Relaxed structures from a DFT study of Pt on Al's site in Ga3AlAs4 (P-43m)

They can include metastable forms and reference structures, such as a clean host or a free molecule. Learned potentials proposed many of the starting structures, and made any amorphous part.

A periodic cell (Al5As24Ga18Pt, charge +1, net moment 2 μB), relaxed in HSE06:
48
Lattice="-5.6712 -5.6712 5.6712 -5.6712 5.6712 5.6712 -5.6712 0 -11.3425" pbc="T T T"
As -7.122 1.438 -7.073
Ga -8.509 -2.872 -5.702
Al -5.699 0 -5.673
Ga -8.516 2.889 -5.643
As -7.117 -1.435 -4.268
As -9.929 1.442 -4.265
As -9.901 -4.337 -4.226
Ga -14.116 0.032 -2.891
Ga -8.508 0.008 -2.851
Ga -2.893 -0.037 -2.892
Ga -11.36 -2.871 -2.842
Ga -5.685 -2.839 -2.846
Ga -11.305 2.885 -2.849
As -7.074 -4.243 -1.4
As -9.92 -1.429 -1.443
As -4.284 -1.407 -1.429
As -15.571 -1.325 -1.44
As -12.733 1.433 -1.447
As -7.087 1.412 -1.425
As -9.918 4.267 -1.395
Ga -8.509 -2.829 -0.002
Al -11.326 0.002 -0.015
Al -5.69 0 0.015
Ga -8.506 2.815 -0.004
As -9.944 -4.245 1.396
As -12.731 -1.406 1.427
As -7.095 -1.432 1.443
As -1.449 -1.327 1.444
As -9.923 1.414 1.423
As -4.285 1.433 1.445
As -7.097 4.268 1.393
Ga -5.656 -2.873 2.839
Ga -11.329 -2.837 2.842
Ga -8.507 0.007 2.848
Ga -5.71 2.886 2.843
Ga -14.122 -0.038 2.888
Ga -2.898 0.034 2.887
As -7.121 -4.336 4.228
As -9.901 -1.432 4.266
As -4.28 -1.445 4.273
As -7.084 1.442 4.263
Ga -8.496 2.889 5.64
Pt -5.674 -5.664 5.672
Ga -8.508 -2.872 5.695
Al -11.318 0.002 5.67
Al -5.673 0.011 5.671
As -7.066 -1.444 7.067
As -9.893 1.438 7.074

A periodic cell (Al5As24Ga18Pt, charge -1, net moment 2 μB), relaxed in HSE06:
48
Lattice="-5.6712 -5.6712 5.6712 -5.6712 5.6712 5.6712 -5.6712 0 -11.3425" pbc="T T T"
As -9.958 -1.426 -7.052
As -7.085 1.412 -7.096
Ga -8.532 -2.864 -5.66
Al -5.667 0.007 -5.677
Ga -8.499 2.863 -5.707
As -9.972 -4.313 -4.311
As -7.1 -1.408 -4.268
As -9.933 1.46 -4.269
Ga -11.331 -2.869 -2.873
Ga -14.123 -0.012 -2.885
Ga -8.52 0.022 -2.854
Ga -5.681 -2.819 -2.838
Ga -2.823 0.016 -2.813
Ga -11.375 2.875 -2.849
As -15.514 -1.368 -1.478
As -7.096 -4.245 -1.422
As -9.93 -1.413 -1.432
As -4.264 -1.411 -1.418
As -12.759 1.422 -1.423
As -7.09 1.424 -1.419
As -9.922 4.265 -1.424
Ga -8.509 -2.817 -0.001
Al -11.345 0.007 -0.006
Al -5.674 0.005 0.006
Ga -8.508 2.849 -0.001
As -9.921 -4.245 1.421
As -12.753 -1.411 1.416
As -7.086 -1.415 1.433
As -9.926 1.425 1.418
As -4.258 1.421 1.42
As -7.093 4.265 1.423
As -1.496 -1.361 1.473
Ga -11.336 -2.819 2.836
Ga -14.193 0.016 2.81
Ga -5.641 2.873 2.845
Ga -5.682 -2.871 2.871
Ga -8.497 0.022 2.852
Ga -2.892 -0.01 2.882
As -7.046 -4.312 4.31
As -9.918 -1.406 4.266
As -7.082 1.459 4.267
Ga -8.486 -2.862 5.655
Al -11.35 0.009 5.677
Al -5.673 0.017 5.671
Ga -8.514 2.866 5.704
Pt -5.669 5.504 5.665
As -7.057 -1.428 7.05
As -9.928 1.413 7.095

A periodic cell (Al5As24Ga18Pt, net moment 3 μB), relaxed in HSE06:
48
Lattice="-5.6712 -5.6712 5.6712 -5.6712 5.6712 5.6712 -5.6712 0 -11.3425" pbc="T T T"
As -7.086 1.42 -7.092
Ga -8.508 -2.829 -5.682
Al -5.669 0.002 -5.675
Ga -8.51 2.838 -5.669
As -9.93 -4.253 -4.26
As -7.089 -1.412 -4.257
As -9.924 1.417 -4.255
Ga -11.349 -2.83 -2.84
Ga -5.675 -2.83 -2.836
Ga -8.502 0.005 -2.836
Ga -2.836 0.001 -2.838
Ga -11.334 2.836 -2.837
As -7.091 -4.248 -1.416
As -9.922 -1.41 -1.418
As -4.255 -1.415 -1.42
As -12.763 1.418 -1.415
As -7.083 1.422 -1.418
As -9.923 4.258 -1.419
Ga -8.508 -2.828 -0.002
Al -11.347 0 0.002
Al -5.67 0.001 -0.002
Pt -0.005 -0.001 0.004
Ga -8.508 2.836 -0.003
As -9.924 -4.248 1.412
As -12.76 -1.416 1.419
As -7.092 -1.41 1.416
As -9.931 1.423 1.416
As -4.252 1.42 1.415
As -7.093 4.257 1.416
Ga -11.34 -2.831 2.833
Ga -5.665 -2.829 2.835
Ga -14.178 0 2.833
Ga -8.514 0.005 2.833
Ga -2.833 0.004 2.831
Ga -5.682 2.838 2.835
As -7.082 -4.254 4.256
As -9.926 -1.412 4.254
As -4.256 -1.413 4.253
As -7.091 1.416 4.253
As -4.261 4.259 4.259
Ga -8.504 -2.83 5.676
Al -11.347 0.001 5.673
Al -5.673 0 5.672
Ga -8.506 2.837 5.665
As -7.09 -1.411 7.09
As -9.931 1.419 7.09
As -7.09 4.252 7.088
Ga -8.512 0.007 8.509

A periodic cell (Al5As24Ga18Pt, charge +2, net moment 1 μB), relaxed in DD-RSH-CAM:
48
Lattice="-5.6712 -5.6712 5.6712 -5.6712 5.6712 5.6712 -5.6712 0 -11.3425" pbc="T T T"
As -7.084 1.43 -7.07
Ga -8.484 -2.828 -5.734
Al -5.671 -0.001 -5.652
Ga -8.483 2.854 -5.627
As -9.948 -4.314 -4.327
As -12.735 -1.415 -4.276
As -7.104 -1.427 -4.265
As -9.922 1.428 -4.266
As -4.242 1.414 -4.238
Ga -11.376 -2.856 -2.856
Ga -11.288 2.888 -2.869
Ga -2.861 -0.06 -2.835
Ga -8.504 -0.001 -2.839
Ga -5.662 2.824 -2.821
As -12.729 1.448 -1.456
As -7.106 -4.256 -1.439
As -9.918 -1.445 -1.442
As -4.306 -1.409 -1.411
As -15.52 -1.328 -1.429
As -7.084 1.403 -1.41
As -9.924 4.273 -1.401
Ga -8.508 -2.848 -0.003
Al -11.322 0.006 -0.035
Al -5.694 0.002 0.034
Ga -8.505 2.819 -0.003
As -12.709 -1.407 1.406
As -7.095 -1.449 1.442
As -1.498 -1.324 1.435
As -9.926 1.405 1.409
As -7.089 4.276 1.4
As -4.29 1.448 1.451
Ga -14.154 -0.064 2.831
Ga -8.511 -0.002 2.836
Ga -11.353 2.823 2.816
Ga -5.64 -2.858 2.855
Ga -2.903 0.066 2.901
Ga -5.726 2.886 2.862
As -7.079 -4.31 4.334
As -9.916 -1.421 4.26
As -4.281 -1.418 4.274
As -7.092 1.428 4.264
Al -11.345 0.004 5.65
Ga -8.525 2.859 5.623
Ga -8.535 -2.823 5.727
Al -5.672 0.023 5.671
Pt -5.674 5.59 5.669
As -9.93 1.431 7.073
Ga -8.44 0.062 8.438

A periodic cell (Al5As24Ga18Pt, charge +1), relaxed in DD-RSH-CAM with forces of up to 0.11 eV/Å left:
48
Lattice="-5.6712 -5.6712 5.6712 -5.6712 5.6712 5.6712 -5.6712 0 -11.3425" pbc="T T T"
As -7.092 1.426 -7.071
Ga -8.503 -2.865 -5.724
Al -5.672 0.001 -5.658
Ga -8.481 2.886 -5.665
As -9.972 -4.369 -4.382
As -12.697 -1.437 -4.315
As -7.118 -1.428 -4.28
As -9.929 1.469 -4.274
As -4.236 1.411 -4.234
Ga -14.045 0.05 -2.961
Ga -11.358 -2.907 -2.892
Ga -5.692 -2.838 -2.854
Ga -8.519 0.013 -2.855
Ga -11.332 2.941 -2.895
Ga -2.844 -0.047 -2.813
As -9.93 -1.454 -1.462
As -15.428 -1.262 -1.49
As -12.713 1.457 -1.474
As -7.114 -4.258 -1.442
As -4.307 -1.408 -1.411
As -7.083 1.403 -1.412
As -9.923 4.272 -1.404
Ga -8.508 -2.836 -0.001
Al -11.324 0.007 -0.043
Al -5.692 0.003 0.041
Ga -8.506 2.823 -0.001
As -12.707 -1.406 1.408
As -9.929 1.404 1.413
As -7.092 4.276 1.406
As -7.083 -1.457 1.464
As -1.58 -1.247 1.484
As -4.304 1.456 1.468
Ga -14.174 -0.052 2.811
Ga -5.657 -2.91 2.893
Ga -11.324 -2.837 2.851
Ga -8.497 0.012 2.853
Ga -5.685 2.936 2.887
Ga -2.967 0.055 2.956
As -9.905 -1.42 4.278
As -4.318 -1.435 4.309
As -7.088 1.47 4.273
As -7.052 -4.367 4.39
Ga -8.519 -2.86 5.716
Al -11.347 0.009 5.657
Al -5.673 0.045 5.67
Ga -8.527 2.892 5.667
Pt -5.665 5.434 5.662
As -9.921 1.427 7.074

A periodic cell (Al5As24Ga18Pt, net moment 1 μB), relaxed in DD-RSH-CAM:
48
Lattice="-5.6712 -5.6712 5.6712 -5.6712 5.6712 5.6712 -5.6712 0 -11.3425" pbc="T T T"
As -7.116 1.447 -7.066
Ga -8.537 -2.906 -5.675
Al -11.341 0.04 -5.67
Al -5.699 0.011 -5.671
Ga -8.514 2.934 -5.684
As -9.955 -4.405 -4.293
As -12.689 -1.458 -4.32
As -7.124 -1.428 -4.279
As -9.94 1.49 -4.274
Ga -14.042 0.036 -2.963
Ga -11.331 -2.91 -2.876
Ga -8.525 0.027 -2.865
Ga -2.862 -0.013 -2.861
Ga -11.353 2.942 -2.864
Ga -5.686 -2.824 -2.844
As -9.932 -1.427 -1.452
As -15.468 -1.246 -1.521
As -12.723 1.447 -1.452
As -7.075 -4.244 -1.401
As -4.287 -1.391 -1.422
As -7.085 1.411 -1.42
As -9.922 4.279 -1.391
Ga -8.507 -2.816 0.001
Al -11.327 0.013 -0.022
Al -5.686 0.009 0.027
Ga -8.505 2.83 0
As -9.939 -4.246 1.404
As -12.725 -1.39 1.424
As -9.924 1.413 1.424
As -7.089 4.28 1.394
As -7.079 -1.432 1.456
As -1.538 -1.237 1.521
As -4.291 1.447 1.451
Ga -11.326 -2.823 2.845
Ga -5.677 -2.912 2.878
Ga -14.149 -0.013 2.863
Ga -8.486 0.026 2.867
Ga -5.659 2.939 2.862
Ga -2.968 0.041 2.963
As -7.062 -4.403 4.299
As -4.321 -1.456 4.32
As -9.891 -1.424 4.281
As -7.071 1.49 4.277
Ga -8.478 -2.903 5.673
Al -11.314 0.015 5.674
Ga -8.492 2.938 5.686
Pt -5.667 5.463 5.668
As -9.891 1.448 7.069

A periodic cell (Al5As24Ga18Pt, charge -1), relaxed in DD-RSH-CAM:
48
Lattice="-5.6712 -5.6712 5.6712 -5.6712 5.6712 5.6712 -5.6712 0 -11.3425" pbc="T T T"
As -7.166 1.428 -7.089
Al -5.745 -0.01 -5.715
Ga -8.556 2.941 -5.716
Ga -8.558 -2.969 -5.648
As -7.136 -1.449 -4.293
As -4.33 1.419 -4.334
As -9.96 1.474 -4.289
As -9.875 -4.47 -4.193
Ga -2.939 -0.026 -2.953
Ga -11.316 -2.962 -2.883
Ga -14.063 -0.031 -2.944
Ga -8.543 0.01 -2.885
Ga -11.388 2.932 -2.882
Ga -5.696 -2.835 -2.845
As -9.95 -1.435 -1.46
As -12.732 1.417 -1.459
As -4.288 -1.408 -1.435
As -7.098 1.393 -1.439
As -9.935 4.247 -1.396
Ga -8.521 -2.815 -0.008
Al -11.342 -0.005 -0.021
Al -5.692 -0.006 0.008
Ga -8.514 2.806 -0.008
As -12.747 -1.41 1.419
As -7.084 -1.438 1.442
As -9.933 1.394 1.423
As -4.299 1.419 1.439
As -7.096 4.251 1.382
As -1.483 -1.22 1.467
Ga -11.338 -2.835 2.828
Ga -5.717 -2.962 2.864
Ga -14.094 -0.028 2.937
Ga -8.49 0.01 2.866
Ga -2.971 -0.029 2.924
Ga -5.645 2.929 2.864
As -7.158 -4.469 4.179
As -4.334 -1.514 4.314
As -9.9 -1.444 4.276
As -12.709 1.425 4.318
As -7.074 1.472 4.274
Ga -8.476 -2.965 5.623
Al -11.294 -0.004 5.697
Al -5.681 -0.003 5.664
Ga -8.475 2.943 5.697
Pt -5.679 5.666 5.663
As -7.027 -1.515 7.01
As -9.868 1.43 7.072
As -9.877 -1.223 9.858

A periodic cell (Al5As24Ga18Pt, charge -2, net moment 1 μB), relaxed in DD-RSH-CAM:
48
Lattice="-5.6712 -5.6712 5.6712 -5.6712 5.6712 5.6712 -5.6712 0 -11.3425" pbc="T T T"
As -7.119 1.403 -7.112
Al -5.702 0.001 -5.715
Ga -8.537 2.883 -5.741
Ga -8.551 -2.91 -5.626
As -7.102 -1.408 -4.278
As -4.305 1.429 -4.314
As -9.952 1.459 -4.279
As -9.911 -4.372 -4.229
Ga -11.3 -2.907 -2.873
Ga -14.13 -0.067 -2.876
Ga -8.537 0.017 -2.868
Ga -2.878 0.025 -2.893
Ga -11.416 2.876 -2.859
Ga -5.686 -2.815 -2.829
As -7.054 -4.242 -1.364
As -9.95 -1.4 -1.424
As -4.252 -1.41 -1.425
As -12.766 1.397 -1.417
As -7.092 1.414 -1.437
As -9.933 4.245 -1.421
Ga -8.515 -2.799 -0.004
Al -11.358 0.005 0.008
Al -5.671 0.004 -0.016
Pt -0.006 0 -0.009
Ga -8.513 2.831 -0.006
As -12.774 -1.411 1.416
As -7.077 -1.399 1.416
As -1.433 -1.318 1.428
As -9.937 1.417 1.427
As -4.26 1.396 1.407
As -7.094 4.245 1.413
Ga -11.343 -2.815 2.821
Ga -5.61 2.876 2.848
Ga -5.724 -2.908 2.86
Ga -2.895 -0.066 2.863
Ga -14.148 0.023 2.882
Ga -8.491 0.02 2.857
As -7.117 -4.367 4.219
As -4.309 -1.474 4.295
As -9.927 -1.405 4.268
As -7.073 1.458 4.269
Ga -8.479 -2.907 5.611
Al -11.328 0.003 5.707
Al -5.677 -0.007 5.667
Ga -8.486 2.886 5.728
As -7.046 -1.474 7.035
As -9.904 1.405 7.099
As -9.917 -1.32 9.904

A periodic cell (Al5As24Ga18Pt, charge -3), relaxed in DD-RSH-CAM:
48
Lattice="-5.6712 -5.6712 5.6712 -5.6712 5.6712 5.6712 -5.6712 0 -11.3425" pbc="T T T"
As -7.082 1.363 -7.143
Ga -8.53 2.816 -5.775
Al -5.665 0 -5.721
Ga -8.552 -2.868 -5.613
As -9.968 -4.302 -4.29
As -7.074 -1.383 -4.272
As -9.95 1.43 -4.274
Ga -11.293 -2.87 -2.874
Ga -8.532 0.013 -2.856
Ga -5.685 -2.81 -2.82
Ga -2.816 0.058 -2.831
Ga -11.452 2.813 -2.85
As -9.939 4.23 -1.455
As -7.085 -4.251 -1.385
As -9.958 -1.378 -1.4
As -4.223 -1.43 -1.421
As -12.807 1.366 -1.385
As -7.09 1.424 -1.437
Ga -8.517 -2.795 -0.007
Al -11.383 -0.001 0.029
Al -5.655 -0.003 -0.045
Ga -8.52 2.846 -0.009
As -9.949 -4.248 1.373
As -12.811 -1.431 1.404
As -7.078 -1.376 1.388
As -9.948 1.425 1.423
As -4.227 1.364 1.366
As -7.096 4.226 1.438
Ga -11.354 -2.812 2.806
Ga -2.824 -0.114 2.789
Ga -8.504 0.015 2.842
Ga -14.214 0.058 2.812
Ga -5.581 2.81 2.83
Ga -5.737 -2.87 2.855
As -7.063 -4.301 4.271
As -9.962 -1.385 4.255
As -4.285 -1.446 4.268
As -7.083 1.431 4.258
As -4.307 4.261 4.284
Ga -8.481 -2.867 5.594
Al -11.37 -0.002 5.708
Al -5.681 -0.026 5.662
Pt -5.678 5.661 5.658
Ga -8.503 2.818 5.756
As -7.051 4.263 7.038
As -7.074 -1.447 7.057
As -9.951 1.365 7.125
Ga -8.537 -0.113 8.533

A periodic cell (Al5As24Ga18Pt, charge +3), relaxed in DD-RSH-CAM:
48
Lattice="-5.6712 -5.6712 5.6712 -5.6712 5.6712 5.6712 -5.6712 0 -11.3425" pbc="T T T"
As -7.1 1.428 -7.068
Ga -8.485 -2.816 -5.748
Al -5.688 -0.013 -5.65
Ga -8.514 2.833 -5.6
As -9.954 -4.297 -4.291
As -7.108 -1.445 -4.258
As -9.928 1.382 -4.263
As -4.254 1.405 -4.251
Ga -2.88 -0.084 -2.866
Ga -11.411 -2.825 -2.829
Ga -8.499 -0.026 -2.832
Ga -11.259 2.834 -2.845
Ga -5.676 2.802 -2.829
As -9.916 -1.455 -1.437
As -4.311 -1.416 -1.417
As -12.75 1.428 -1.445
As -7.092 1.393 -1.417
As -9.937 4.265 -1.395
Ga -8.514 -2.872 -0.011
Al -11.33 -0.014 -0.038
Al -5.703 -0.008 0.021
Pt -0.019 -0.001 0.006
Ga -8.514 2.803 -0.012
As -7.112 -1.453 1.418
As -12.722 -1.42 1.4
As -1.423 -1.398 1.387
As -9.935 1.394 1.396
As -4.284 1.43 1.435
As -7.094 4.269 1.378
Ga -5.624 -2.824 2.806
Ga -14.151 -0.089 2.845
Ga -8.531 -0.027 2.811
Ga -11.352 2.802 2.809
Ga -5.778 2.834 2.826
Ga -2.858 0.064 2.852
As -9.919 -1.446 4.238
As -4.26 -1.414 4.239
As -12.779 1.405 4.226
As -7.105 1.38 4.249
As -7.074 -4.3 4.273
Al -11.343 -0.016 5.626
Ga -8.524 2.828 5.581
Ga -8.541 -2.822 5.727
Al -5.681 -0.004 5.665
As -7.107 -1.408 7.09
As -9.941 1.421 7.056
Ga -8.504 0.069 8.474
As -9.965 -1.376 9.954

A periodic cell (Al5As24Ga18Pt, charge +1, net moment 2 μB), relaxed in DD-RSH-CAM:
48
Lattice="-5.6712 -5.6712 5.6712 -5.6712 5.6712 5.6712 -5.6712 0 -11.3425" pbc="T T T"
As -7.118 1.434 -7.07
Ga -8.509 -2.873 -5.702
Al -5.699 0.001 -5.672
Ga -8.516 2.888 -5.644
As -7.112 -1.431 -4.273
As -9.933 1.438 -4.269
As -4.276 1.422 -4.279
As -9.904 -4.341 -4.229
Ga -14.116 0.03 -2.892
Ga -8.508 0.007 -2.851
Ga -2.893 -0.038 -2.892
Ga -11.359 -2.871 -2.843
Ga -5.685 -2.839 -2.846
Ga -11.304 2.885 -2.85
As -7.07 -4.248 -1.397
As -9.924 -1.425 -1.438
As -4.288 -1.402 -1.424
As -15.575 -1.321 -1.435
As -12.728 1.429 -1.444
As -7.083 1.408 -1.421
As -9.923 4.271 -1.39
Ga -8.509 -2.829 -0.003
Al -11.326 0.003 -0.014
Al -5.69 0.001 0.016
Ga -8.506 2.815 -0.004
As -12.726 -1.402 1.422
As -7.091 -1.428 1.438
As -1.444 -1.323 1.439
As -9.927 1.41 1.419
As -4.289 1.429 1.442
As -7.093 4.272 1.388
Ga -5.655 -2.873 2.839
Ga -11.329 -2.837 2.842
Ga -8.507 0.006 2.848
Ga -5.71 2.886 2.843
Ga -14.122 -0.039 2.888
Ga -2.898 0.033 2.887
As -7.116 -4.34 4.232
As -9.905 -1.427 4.271
As -4.285 -1.44 4.279
As -7.08 1.438 4.266
Ga -8.496 2.889 5.639
Pt -5.675 -5.663 5.673
Ga -8.508 -2.873 5.695
Al -11.319 0.004 5.67
Al -5.673 0.012 5.672
As -7.062 -1.44 7.062
As -9.897 1.434 7.07

A periodic cell (Al5As24Ga18Pt, charge -1, net moment 2 μB), relaxed in DD-RSH-CAM:
48
Lattice="-5.6712 -5.6712 5.6712 -5.6712 5.6712 5.6712 -5.6712 0 -11.3425" pbc="T T T"
As -7.078 1.41 -7.092
Ga -8.532 -2.865 -5.661
Al -5.666 0.005 -5.678
Ga -8.502 2.866 -5.714
As -9.98 -4.324 -4.328
As -7.097 -1.405 -4.271
As -9.938 1.464 -4.268
Ga -11.321 -2.876 -2.876
Ga -14.11 -0.004 -2.9
Ga -8.522 0.023 -2.854
Ga -5.682 -2.819 -2.835
Ga -2.814 0.023 -2.811
Ga -11.385 2.882 -2.85
As -15.502 -1.355 -1.49
As -7.096 -4.251 -1.416
As -9.938 -1.409 -1.43
As -4.257 -1.408 -1.417
As -12.752 1.418 -1.417
As -7.081 1.419 -1.42
As -9.924 4.263 -1.42
Ga -8.509 -2.813 -0.001
Al -11.347 0.004 -0.002
Al -5.67 0.001 0.001
Ga -8.508 2.841 -0.002
As -9.921 -4.252 1.415
As -12.759 -1.407 1.415
As -7.079 -1.411 1.43
As -9.934 1.42 1.419
As -4.264 1.416 1.413
As -7.092 4.264 1.419
As -1.508 -1.347 1.484
Ga -11.335 -2.818 2.832
Ga -14.202 0.021 2.809
Ga -5.631 2.88 2.844
Ga -5.693 -2.877 2.875
Ga -8.495 0.023 2.852
Ga -2.905 -0.003 2.896
As -7.038 -4.323 4.329
As -9.922 -1.403 4.27
As -4.301 -1.429 4.297
As -7.078 1.465 4.267
Ga -8.486 -2.863 5.656
Al -11.352 0.008 5.678
Al -5.673 0.024 5.67
Ga -8.511 2.869 5.712
Pt -5.669 5.483 5.665
As -7.042 -1.431 7.043
As -9.936 1.412 7.091

A periodic cell (Al5As24Ga18Pt, net moment 3 μB), relaxed in DD-RSH-CAM:
48
Lattice="-5.6712 -5.6712 5.6712 -5.6712 5.6712 5.6712 -5.6712 0 -11.3425" pbc="T T T"
As -7.081 1.415 -7.089
Ga -8.508 -2.829 -5.682
Al -5.67 0.003 -5.674
Ga -8.51 2.837 -5.67
As -9.934 -4.257 -4.263
As -7.084 -1.408 -4.262
As -9.927 1.413 -4.258
Ga -11.348 -2.83 -2.84
Ga -5.675 -2.83 -2.836
Ga -8.502 0.004 -2.836
Ga -2.836 0 -2.838
Ga -11.333 2.836 -2.837
As -7.087 -4.253 -1.413
As -9.927 -1.405 -1.413
As -4.259 -1.41 -1.415
As -12.758 1.414 -1.412
As -7.079 1.418 -1.414
As -9.927 4.263 -1.414
Ga -8.508 -2.829 -0.003
Al -11.348 0.001 0.002
Al -5.67 0.003 -0.002
Pt -0.005 0.001 0.004
Ga -8.508 2.836 -0.003
As -9.928 -4.252 1.409
As -12.755 -1.412 1.414
As -7.088 -1.406 1.411
As -9.935 1.418 1.412
As -4.256 1.416 1.411
As -7.089 4.261 1.411
Ga -11.34 -2.831 2.833
Ga -5.665 -2.829 2.834
Ga -14.178 -0.001 2.832
Ga -8.514 0.004 2.833
Ga -2.833 0.003 2.831
Ga -5.682 2.838 2.834
As -7.078 -4.258 4.259
As -9.931 -1.408 4.259
As -4.261 -1.408 4.258
As -7.087 1.412 4.256
As -4.266 4.264 4.264
Ga -8.504 -2.831 5.676
Al -11.347 0.002 5.673
Al -5.674 0.002 5.672
Ga -8.506 2.836 5.665
As -7.086 -1.407 7.085
As -9.934 1.415 7.087
As -7.086 4.256 7.083
Ga -8.512 0.006 8.508
